Task: estimate the DFT-r2SCAN result for a neutral vacant Ge site (VGe) (site 2 of 2) in Si4C3Ge in Pm (32-atom simulation cell, with respect to the elemental phases) (remark: doubtful).
Answer: formation energy 0.2 eV